Relaxed structures from a DFT study of Mn on Si's site at the perfect 60° dislocation in Si (Fd-3m)

They can include metastable forms and reference structures, such as a clean host or a free molecule. Learned potentials proposed many of the starting structures, and made any amorphous part.

The defect in the dipole's cell (MnSi575, net moment 3 μB), relaxed in r2SCAN:
576
Lattice="18.2425 -18.9558 -1.0481 21.6862 18.9558 0.6063 0 0 15.3992" pbc="T T T"
Si 23.891 -0.387 -0.206
Si 26.058 0.476 -0.226
Si 17.627 -2.761 -0.064
Si 19.82 -16.201 0.013
Si 22.106 -15.4 0.024
Si 20.056 -6.714 0.048
Si 22.269 -5.912 0.046
Si 15.478 -3.598 0.005
Si 22.118 -3.545 -0.04
Si 24.333 -2.726 -0.021
Si 15.477 -15.43 0.07
Si 15.637 -13.08 0.137
Si 22.275 -13.03 0.072
Si 24.549 -12.264 0.111
Si 17.843 -12.248 0.09
Si 17.893 -9.887 0.106
Si 24.598 -9.867 0.107
Si 20.105 -9.079 0.081
Si 13.5 -6.836 0.145
Si 26.852 -6.63 0.118
Si 15.641 -5.951 0.086
Si 29.113 -3.261 0.136
Si 11.297 -3.182 0.142
Si 13.539 -9.154 0.176
Si 26.853 -9.061 0.164
Si 29.1 -5.728 0.181
Si 11.341 -9.889 0.343
Si 10.891 -0.933 0.33
Si 31.551 -2.609 0.379
Si 9.128 -6.149 0.48
Si 38.79 -0.424 0.519
Si 32.23 -0.293 0.49
Si 34.511 0.4 0.536
Si 6.914 -6.794 0.599
Si 9.143 -3.862 0.586
Si 34.944 2.734 0.734
Si 4.99 -2.749 0.756
Si 30.795 3.843 0.913
Si 33.026 6.761 0.888
Si 5.432 -0.413 0.971
Si 7.707 0.309 1.039
Si 1.142 0.412 0.977
Si 30.81 6.127 1.016
Si 8.398 2.62 1.133
Si 28.601 9.854 1.132
Si 28.687 3.015 1.28
Si 10.839 3.292 1.34
Si 10.84 5.747 1.294
Si 26.468 6.757 1.283
Si 13.086 9.066 1.313
Si 26.413 9.09 1.276
Si 24.304 13.061 1.345
Si 29.225 0.75 1.431
Si 17.675 5.914 1.427
Si 24.302 5.935 1.376
Si 13.092 6.639 1.357
Si 19.887 6.71 1.421
Si 19.836 9.073 1.396
Si 15.342 9.867 1.374
Si 22.048 9.876 1.369
Si 22.097 12.236 1.394
Si 15.39 12.263 1.377
Si 17.664 13.024 1.416
Si 24.458 15.414 1.419
Si 15.619 2.726 1.489
Si 22.309 2.748 1.521
Si 17.827 3.548 1.505
Si 24.456 3.587 1.46
Si 17.83 15.392 1.469
Si 20.116 16.189 1.479
Si 13.974 -0.458 1.672
Si 20.557 -0.409 1.706
Si 16.112 0.389 1.657
Si 22.742 0.41 1.706
Si 27.223 -0.301 1.789
Si 18.755 -15.4 1.95
Si 18.761 -3.563 1.876
Si 25.549 -3.5 1.941
Si 14.376 -2.809 1.924
Si 20.946 -2.756 1.863
Si 16.517 -16.237 1.975
Si 18.929 -13.039 2.004
Si 21.168 -12.236 1.998
Si 21.221 -9.868 2.006
Si 16.801 -9.093 2.037
Si 23.458 -9.077 2.022
Si 16.743 -6.741 2.011
Si 23.423 -6.697 1.983
Si 18.927 -5.924 1.965
Si 25.657 -5.882 2.021
Si 12.364 -3.909 2.046
Si 27.79 -2.619 2.005
Si 14.588 -12.255 2.073
Si 14.618 -9.92 2.097
Si 27.975 -9.913 2.109
Si 30.231 -6.605 2.133
Si 12.435 -6.192 2.122
Si 10.237 -9.168 2.305
Si 32.523 -5.875 2.253
Si 32.65 -3.49 2.299
Si 10.23 -6.867 2.366
Si 34.994 -2.76 2.361
Si 31.33 0.694 2.419
Si 5.866 -5.969 2.547
Si 8.124 -2.955 2.546
Si 35.507 -0.431 2.458
Si 37.773 0.38 2.468
Si 5.937 -3.642 2.647
Si 33.984 3.626 2.686
Si 10.844 -0.9 2.775
Si 31.783 2.961 2.782
Si 34.072 5.953 2.783
Si 2.186 -0.399 2.902
Si 4.474 0.405 2.939
Si 8.565 -0.672 2.959
Si 4.951 2.743 2.996
Si 29.715 6.827 2.979
Si 29.696 9.129 3.036
Si 7.297 3.467 3.06
Si 7.42 5.86 3.093
Si 27.561 6.005 3.205
Si 9.708 6.604 3.195
Si 11.963 9.913 3.218
Si 25.32 9.909 3.198
Si 25.35 12.241 3.246
Si 12.146 2.625 3.319
Si 27.646 3.67 3.289
Si 14.283 5.88 3.302
Si 21.009 5.917 3.348
Si 16.518 6.695 3.339
Si 23.195 6.728 3.301
Si 16.481 9.075 3.307
Si 23.139 9.08 3.284
Si 18.72 9.862 3.321
Si 18.773 12.23 3.337
Si 21.013 13.03 3.33
Si 18.99 2.75 3.449
Si 25.546 2.786 3.398
Si 14.392 3.496 3.378
Si 21.173 3.558 3.428
Si 21.188 15.39 3.393
Si 23.432 16.218 3.372
Si 12.687 0.305 3.499
Si 17.228 -0.421 3.62
Si 19.394 0.403 3.606
Si 23.911 -0.397 3.673
Si 26.07 0.478 3.681
Si 15.49 -3.6 3.849
Si 22.109 -3.555 3.811
Si 17.637 -2.765 3.791
Si 24.323 -2.742 3.832
Si 19.82 -16.199 3.865
Si 15.476 -15.431 3.914
Si 22.102 -15.395 3.874
Si 22.271 -13.028 3.921
Si 17.845 -12.251 3.94
Si 20.103 -9.084 3.93
Si 20.051 -6.719 3.896
Si 15.643 -5.955 3.941
Si 22.264 -5.921 3.895
Si 11.221 -3 3.855
Si 15.637 -13.076 3.979
Si 24.545 -12.264 3.959
Si 17.892 -9.89 3.956
Si 24.594 -9.871 3.956
Si 26.85 -9.071 4.015
Si 13.515 -6.871 4.049
Si 26.843 -6.646 3.97
Si 29.096 -5.759 4.035
Si 29.089 -3.31 3.988
Si 13.547 -9.182 4.055
Si 11.341 -9.904 4.198
Si 31.524 -2.649 4.216
Si 9.137 -6.1 4.318
Si 32.15 -0.333 4.326
Si 6.922 -6.758 4.443
Si 9.136 -3.801 4.411
Si 38.805 -0.432 4.382
Si 34.459 0.403 4.376
Si 5.014 -2.751 4.621
Si 34.937 2.737 4.58
Si 33.021 6.744 4.741
Si 1.133 0.415 4.826
Si 30.808 3.788 4.777
Si 5.529 -0.424 4.862
Si 30.806 6.085 4.864
Si 7.875 0.288 4.977
Si 8.43 2.626 4.994
Si 28.6 9.89 4.98
Si 10.846 5.751 5.149
Si 26.432 6.837 5.093
Si 26.399 9.151 5.105
Si 10.854 3.3 5.198
Si 24.296 5.942 5.222
Si 13.096 6.641 5.207
Si 13.088 9.068 5.164
Si 19.836 9.075 5.246
Si 15.345 9.862 5.227
Si 22.048 9.88 5.217
Si 22.097 12.24 5.245
Si 15.394 12.254 5.232
Si 24.311 13.055 5.197
Si 15.607 2.727 5.335
Si 28.718 2.962 5.26
Si 24.44 3.589 5.307
Si 17.671 5.912 5.276
Si 19.884 6.709 5.27
Si 17.668 13.016 5.269
Si 17.838 15.381 5.325
Si 24.472 15.412 5.279
Si 20.119 16.183 5.332
Si 22.294 2.753 5.365
Si 17.82 3.543 5.353
Si 13.843 -0.502 5.492
Si 20.542 -0.414 5.549
Si 16.01 0.378 5.488
Si 22.702 0.41 5.536
Si 18.76 -3.571 5.73
Si 20.942 -2.76 5.714
Si 27.247 -0.323 5.664
Si 16.513 -16.234 5.825
Si 18.753 -15.403 5.803
Si 23.417 -6.703 5.835
Si 18.931 -5.929 5.817
Si 12.293 -3.738 5.809
Si 25.539 -3.507 5.793
Si 14.379 -2.811 5.761
Si 18.928 -13.042 5.857
Si 14.597 -12.275 5.928
Si 21.167 -12.24 5.851
Si 21.217 -9.871 5.858
Si 16.803 -9.095 5.889
Si 23.456 -9.083 5.873
Si 16.747 -6.741 5.862
Si 12.389 -6.064 5.938
Si 25.651 -5.889 5.874
Si 27.787 -2.639 5.858
Si 14.631 -9.95 5.957
Si 27.975 -9.914 5.961
Si 30.231 -6.612 5.989
Si 10.242 -9.145 6.145
Si 32.522 -5.876 6.103
Si 32.645 -3.489 6.148
Si 10.223 -6.843 6.205
Si 34.992 -2.761 6.206
Si 35.487 -0.428 6.297
Si 37.764 0.382 6.313
Si 31.378 0.655 6.285
Si 5.882 -5.959 6.405
Si 8.187 -2.952 6.42
Si 29.093 0.882 6.387
Si 5.982 -3.629 6.513
Si 34.002 3.625 6.546
Si 31.814 2.943 6.645
Si 34.077 5.951 6.635
Si 2.16 -0.399 6.742
Si 4.431 0.414 6.754
Si 4.947 2.746 6.84
Si 29.709 6.85 6.809
Si 8.768 -0.727 6.916
Si 7.295 3.48 6.902
Si 7.417 5.867 6.939
Si 29.702 9.149 6.872
Si 27.503 6.17 7.025
Si 9.707 6.607 7.045
Si 27.568 3.887 7.057
Si 23.192 6.737 7.147
Si 23.14 9.088 7.133
Si 11.963 9.909 7.072
Si 25.325 9.91 7.061
Si 25.363 12.245 7.104
Si 12.15 2.594 7.178
Si 25.554 2.796 7.226
Si 14.391 3.486 7.232
Si 14.282 5.873 7.155
Si 21.009 5.918 7.198
Si 16.517 6.69 7.192
Si 16.48 9.071 7.161
Si 18.719 9.859 7.174
Si 18.771 12.227 7.193
Si 21.011 13.026 7.183
Si 21.18 15.387 7.248
Si 23.419 16.216 7.218
Si 18.984 2.749 7.297
Si 21.165 3.558 7.276
Si 17.211 -0.419 7.439
Si 12.754 0.28 7.423
Si 19.383 0.401 7.441
Si 23.814 -0.4 7.499
Si 25.952 0.446 7.48
Si 17.626 -2.761 7.635
Si 19.817 -16.204 7.72
Si 22.104 -15.403 7.728
Si 20.049 -6.722 7.749
Si 22.26 -5.923 7.747
Si 15.477 -3.598 7.705
Si 22.104 -3.558 7.661
Si 24.311 -2.736 7.679
Si 15.481 -15.435 7.774
Si 15.637 -13.084 7.839
Si 22.272 -13.034 7.775
Si 17.842 -12.251 7.792
Si 24.546 -12.269 7.813
Si 17.89 -9.891 7.808
Si 24.594 -9.873 7.809
Si 20.101 -9.085 7.782
Si 13.501 -6.833 7.845
Si 26.843 -6.645 7.821
Si 15.642 -5.95 7.786
Si 29.094 -3.301 7.841
Si 11.299 -3.179 7.842
Si 13.542 -9.151 7.875
Si 26.85 -9.071 7.867
Si 29.095 -5.754 7.888
Si 11.342 -9.881 8.041
Si 10.893 -0.93 8.029
Si 31.535 -2.636 8.067
Si 9.129 -6.144 8.181
Si 38.779 -0.425 8.248
Si 32.212 -0.328 8.209
Si 34.49 0.395 8.247
Si 6.914 -6.785 8.3
Si 9.144 -3.858 8.287
Si 34.949 2.729 8.437
Si 4.991 -2.75 8.457
Si 30.793 3.847 8.596
Si 33.027 6.77 8.581
Si 5.434 -0.413 8.672
Si 7.709 0.309 8.739
Si 1.135 0.408 8.692
Si 30.811 6.132 8.695
Si 29.035 0.928 8.84
Si 8.398 2.62 8.834
Si 28.597 9.866 8.834
Si 28.625 3.178 8.964
Si 10.84 3.291 9.04
Si 10.84 5.746 8.995
Si 26.424 6.833 8.99
Si 13.087 9.064 9.016
Si 26.393 9.145 8.983
Si 24.307 13.055 9.047
Si 24.431 3.597 9.131
Si 17.676 5.914 9.128
Si 24.285 5.947 9.069
Si 13.094 6.638 9.057
Si 19.888 6.71 9.122
Si 19.837 9.073 9.097
Si 15.344 9.866 9.079
Si 22.049 9.877 9.069
Si 22.097 12.235 9.095
Si 15.39 12.261 9.088
Si 17.665 13.023 9.122
Si 24.46 15.409 9.121
Si 15.619 2.727 9.19
Si 22.289 2.752 9.213
Si 17.826 3.548 9.206
Si 17.827 15.392 9.184
Si 20.114 16.188 9.188
Si 13.975 -0.457 9.374
Si 20.523 -0.412 9.41
Si 27.172 -0.285 9.424
Si 16.114 0.39 9.36
Si 22.692 0.411 9.404
Si 18.756 -3.568 9.577
Si 25.543 -3.49 9.637
Si 14.376 -2.808 9.625
Si 20.939 -2.758 9.564
Si 16.505 -16.24 9.686
Si 18.747 -15.402 9.655
Si 18.925 -13.041 9.708
Si 21.165 -12.238 9.7
Si 21.219 -9.869 9.707
Si 16.795 -9.099 9.738
Si 23.457 -9.077 9.723
Si 16.738 -6.745 9.712
Si 23.421 -6.696 9.684
Si 18.922 -5.928 9.667
Si 25.655 -5.876 9.721
Si 12.365 -3.908 9.746
Si 27.782 -2.597 9.696
Si 14.575 -12.265 9.771
Si 14.611 -9.928 9.797
Si 27.974 -9.915 9.812
Si 30.228 -6.611 9.84
Si 12.436 -6.191 9.822
Si 10.238 -9.164 10.004
Si 32.515 -5.866 9.96
Si 32.625 -3.474 10.013
Si 31.127 0.706 10.02
Si 10.231 -6.864 10.066
Si 34.972 -2.753 10.067
Si 8.125 -2.954 10.248
Si 35.431 -0.415 10.202
Si 37.726 0.383 10.189
Si 5.866 -5.969 10.251
Si 5.939 -3.641 10.349
Si 33.956 3.609 10.374
Si 10.846 -0.9 10.475
Si 31.753 2.928 10.455
Si 34.056 5.938 10.475
Si 2.192 -0.403 10.607
Si 4.479 0.404 10.641
Si 8.567 -0.672 10.659
Si 4.952 2.742 10.698
Si 29.716 6.83 10.666
Si 29.699 9.132 10.731
Si 7.298 3.466 10.762
Si 7.42 5.859 10.794
Si 27.534 6.091 10.895
Si 9.708 6.603 10.897
Si 11.962 9.909 10.922
Si 25.317 9.916 10.923
Si 12.147 2.625 11.02
Si 27.594 3.782 10.953
Si 14.284 5.879 11.003
Si 16.52 6.693 11.041
Si 23.192 6.728 11.005
Si 16.482 9.073 11.011
Si 23.138 9.081 10.988
Si 18.722 9.859 11.024
Si 18.774 12.228 11.041
Si 25.35 12.246 10.96
Si 21.016 13.027 11.032
Si 25.525 2.82 11.063
Si 14.393 3.496 11.08
Si 21.17 3.559 11.129
Si 21.007 5.918 11.053
Si 21.19 15.387 11.097
Si 23.435 16.214 11.075
Si 12.688 0.305 11.201
Si 18.989 2.749 11.152
Si 17.225 -0.423 11.328
Si 23.891 -0.382 11.346
Si 19.39 0.403 11.318
Si 26.038 0.513 11.315
Si 22.113 -3.547 11.51
Si 17.634 -2.767 11.493
Si 24.326 -2.721 11.528
Si 19.82 -16.198 11.565
Si 15.444 -15.436 11.616
Si 22.102 -15.393 11.574
Si 22.272 -13.027 11.622
Si 17.835 -12.254 11.64
Si 20.101 -9.082 11.631
Si 20.053 -6.717 11.596
Si 15.638 -5.961 11.642
Si 22.266 -5.914 11.595
Si 15.488 -3.605 11.551
Si 11.221 -3.001 11.556
Si 15.622 -13.082 11.68
Si 24.545 -12.262 11.659
Si 17.888 -9.892 11.657
Si 24.594 -9.868 11.656
Si 26.848 -9.067 11.716
Si 13.51 -6.881 11.749
Si 26.841 -6.64 11.669
Si 29.087 -5.751 11.734
Si 29.081 -3.3 11.679
Si 13.536 -9.193 11.754
Si 11.33 -9.924 11.895
Si 31.48 -2.608 11.918
Si 9.137 -6.101 12.019
Si 6.924 -6.763 12.144
Si 9.136 -3.802 12.112
Si 38.799 -0.43 12.078
Si 31.878 -0.24 12.068
Si 34.293 0.422 12.098
Si 5.016 -2.752 12.323
Si 34.893 2.732 12.284
Si 33.002 6.718 12.434
Si 1.13 0.416 12.522
Si 30.766 3.735 12.451
Si 30.787 6.042 12.543
Si 5.536 -0.425 12.562
Si 7.88 0.288 12.677
Si 8.432 2.626 12.695
Si 28.67 2.823 12.749
Si 28.603 9.884 12.681
Si 10.847 5.751 12.849
Si 26.445 6.822 12.831
Si 26.405 9.141 12.829
Si 10.855 3.3 12.899
Si 24.299 5.944 12.927
Si 13.097 6.641 12.909
Si 13.088 9.067 12.866
Si 19.837 9.071 12.949
Si 15.344 9.866 12.927
Si 22.049 9.876 12.922
Si 22.099 12.236 12.947
Si 15.391 12.26 12.933
Si 24.312 13.055 12.908
Si 15.608 2.725 13.037
Si 24.442 3.592 13.001
Si 17.672 5.909 12.979
Si 19.886 6.706 12.975
Si 17.666 13.019 12.968
Si 17.831 15.385 13.023
Si 24.475 15.411 12.984
Si 20.115 16.184 13.03
Si 22.297 2.756 13.067
Si 17.823 3.541 13.057
Si 13.842 -0.504 13.195
Si 27.294 -0.182 13.231
Si 16.008 0.377 13.193
Si 22.73 0.418 13.24
Si 20.562 -0.41 13.257
Si 18.763 -3.569 13.431
Si 20.946 -2.757 13.414
Si 16.503 -16.232 13.518
Si 18.748 -15.4 13.498
Si 21.168 -12.233 13.549
Si 23.434 -6.678 13.534
Si 18.93 -5.929 13.517
Si 12.291 -3.743 13.509
Si 25.574 -3.445 13.486
Si 14.377 -2.813 13.462
Si 27.828 -2.53 13.54
Si 18.927 -13.038 13.554
Si 14.579 -12.286 13.628
Si 21.224 -9.861 13.557
Si 16.797 -9.1 13.588
Si 23.465 -9.066 13.572
Si 16.746 -6.744 13.562
Si 12.386 -6.069 13.638
Si 25.672 -5.847 13.571
Si 14.623 -9.958 13.657
Si 27.976 -9.91 13.659
Si 30.229 -6.601 13.686
Si 10.24 -9.157 13.844
Si 32.517 -5.857 13.798
Si 32.631 -3.462 13.84
Si 10.221 -6.852 13.904
Si 34.981 -2.749 13.899
Si 35.45 -0.411 13.963
Si 37.742 0.386 13.994
Si 5.884 -5.963 14.106
Si 8.186 -2.954 14.12
Si 31.051 0.684 14.133
Si 5.983 -3.632 14.213
Si 33.95 3.602 14.251
Si 34.055 5.931 14.335
Si 2.166 -0.397 14.433
Si 4.436 0.416 14.449
Si 31.745 2.922 14.355
Mn 28.708 1.212 14.526
Si 4.95 2.748 14.538
Si 29.735 6.828 14.505
Si 8.767 -0.729 14.617
Si 7.298 3.481 14.601
Si 7.419 5.869 14.638
Si 29.703 9.131 14.57
Si 27.642 3.74 14.711
Si 27.566 6.06 14.719
Si 9.708 6.61 14.744
Si 23.144 9.082 14.837
Si 11.963 9.917 14.77
Si 25.332 9.899 14.776
Si 25.366 12.238 14.812
Si 12.149 2.593 14.878
Si 25.555 2.809 14.933
Si 14.39 3.485 14.933
Si 14.281 5.872 14.855
Si 21.014 5.915 14.903
Si 16.515 6.689 14.891
Si 23.199 6.729 14.856
Si 16.479 9.07 14.858
Si 18.718 9.858 14.873
Si 18.77 12.226 14.889
Si 21.01 13.025 14.881
Si 21.181 15.385 14.942
Si 23.419 16.22 14.915
Si 18.993 2.748 15.001
Si 21.176 3.555 14.983
Si 17.22 -0.419 15.14
Si 12.75 0.278 15.123
Si 19.396 0.401 15.145
